Simulation summary

When a substitutional copper impurity at the aluminum site (Cu_Al) in alpha-aluminum oxide in R-3c (charge +1, spin 1/2, about C1 symmetry, nucleus: O with 3 Al at 1.87 to 1.99 Å and 1 Cu at 1.92 Å, 1.92 Å from the atom with the most spin) is calculated with DD-PBE0 on HSE06 geometries, the isotropic ¹⁷O hyperfine coupling a is -36.6 MHz, the axial ¹⁷O hyperfine coupling b (A∥ = a + 2b) is -18.2 MHz, the quadrupole coupling eQVzz/h of ¹⁷O is -6.54 MHz and the net spin on the atom (in its Voronoi cell) is 0.100 electrons.

We ran transition-state theory on HSE06-D3(BJ)//r²SCAN+rVV10 on HfCl4 adsorbed on a full inhibitor layer of butylphosphonic acid (bound by BuPO3H2 + OH* → PC4H10O3* + H2O; 3.3 per nm²) on a-HfO2 slab with 6.7 surface OH per nm² (surface cell area 1.19 nm²) (remark: not checked against measurements; it binds more strongly between the inhibitors; one patch of a glass that a learned potential made; rates may be too high at low temperature; with estimated vibrations) and found that its Arrhenius activation energy of molecular desorption (250 °C) is 1.29 eV, its log10 of the rate constant of molecular desorption in s⁻¹ (150 °C) is 2.0, its log10 of the rate constant of molecular desorption in s⁻¹ (250 °C) is 5.0 and its log10 of the rate constant of molecular desorption in s⁻¹ (350 °C) is 7.0.

We ran r²SCAN+rVV10 on lone Y atom on a substrate-free h-BN monolayer with a four-atom hole left by taking out one B and its three nearest neighbours (where the adatom comes to rest) (remark: this method missed its lab check) and found that its distance from the sheet's mid-plane is 0.75 Å.

When an inhibitor layer of benzoic acid (bound by PhCOOH → C7H5O2* + ½ H2) on bare Cu(111) surface (surface cell area 1.48 nm²) is calculated with rev-vdW-DF2//r²SCAN+rVV10 (remark: r2SCAN+rVV10 missed its lab check on layers' densities and losses), the saturation coverage (until sites run out or further molecules gain over 0.6 eV less than the first) is 5.4 molecules per nm².

When a Zn atom (bonded to 4 O; 3.43 Å from the defect) at an O vacancy holding one H (charge -1; as H on metal; the missing O was bonded to 4 Zn; nearest metals Zn at 1.3 Å, Zn at 1.7 Å, Zn at 1.7 Å, Zn at 2.8 Å and In at 3.3 Å) in indium zinc oxide (amorphous, 1 In per 3 Zn) is calculated with LAK on r²SCAN geometries (remark: such values missed their lab check; a learned potential made the glass; it may ionize in a larger cell; metals trap two of the electrons, and in HSE06 such forms are almost never as stable as charge +1; includes a lasting rearrangement of the glass), the quadrupole coupling C_Q of ⁶⁷Zn is 27.3 MHz.

When (1-ethyl-1,4-cyclohexadiene)(ethylbenzene)ruthenium adsorbed on β-Si3N4(0001) slab carrying 6.0 OH and 6.0 NH surface groups per nm² (1.50 nm² slab cell, gas phase at 10 Pa) is calculated with transition-state theory on ωB97M-V//r²SCAN+rVV10 (remark: not checked against measurements; the slab has a lower form), the log10 of the equilibrium fractional coverage by the intact molecule, ignoring reactions (250 °C) is -5.6.

When the reaction TiCl4(g) + 7/2 [AlH(CH3)2]2(g) → TiAl2(s) + 4 Al(CH3)2Cl(g) + AlH2(CH3)(g) + 5 CH4(g) is calculated with rev-vdW-DF2 (remark: this method missed its lab check, putting depositions too far uphill), the electronic reaction energy is -1.48 eV, the reaction free energy with each gas at 1 bar (200 °C) is -4.81 eV, the reaction free energy with each gas at 1 bar (300 °C) is -5.53 eV and the reaction free energy with each gas at 1 bar (400 °C) is -6.23 eV.

When an O atom (bonded to 1 In, 2 Ga and 1 Zn; 3.09 Å from the defect) at an O vacancy (charge 0; the missing O was bonded to 2 Ga and 1 Zn; nearest metals Ga at 1.6 Å, Ga at 1.6 Å, Zn at 2.0 Å, Zn at 3.8 Å and In at 3.8 Å) in amorphous-phase InGaZnO4 is calculated with r2SCAN meta-GGA (remark: not checked against measurements; a learned potential made the glass; with the core hole its sign may differ), the initial-state O 1s binding-energy shift (relative to its element's mean in the defect-free film) is 0.43 eV and the initial-state O 1s binding-energy shift (relative to the same atom without the defect) is -0.09 eV.

We ran r²SCAN+rVV10 on a C atom (bonded to H, 2 C and Sc; one of 15 alike) of gaseous tris(cyclopentadienyl)scandium (ScCp3) (isolated-molecule calculation) and found that its bond length C-H is 1.08 Å, its shortest bond length C-C is 1.41 Å, its longest bond length C-C is 1.42 Å and its bond length C-Sc is 2.52 Å.

We ran scalar-relativistic r²SCAN on the isolated neutral Cl–Cr diatomic system (lowest electronic state found, unrestricted calculation) and found that its expectation value of S² (1.1 Å apart) is 8.75, its expectation value of S² (1.2 Å apart) is 8.76, its expectation value of S² (1.3 Å apart) is 8.76, its expectation value of S² (1.4 Å apart) is 8.76, its expectation value of S² (1.5 Å apart) is 8.77 and its expectation value of S² (1.6 Å apart) is 8.77.

When an interstitial magnesium atom (Mg_i) in zinc-blende gallium antimonide in F-43m is calculated with DD-RSH-CAM (remark: a lower state may be missing; a further charge may be stable; this method missed its lab check), the highest stable charge is 2 e and the lowest stable charge is 0.00 e.

When H trapped at a vacancy of Ta in Ta2AlC in P63/mmc is calculated with PBEsol on rescaled r²SCAN geometries (remark: not checked against measurements), the log10 of the vacancies per host atom needed to trap half of the H (100 °C) is -4.4, the log10 of the vacancies per host atom needed to trap half of the H (400 °C) is -2.6 and the log10 of the vacancies per host atom needed to trap half of the H (800 °C) is -1.8.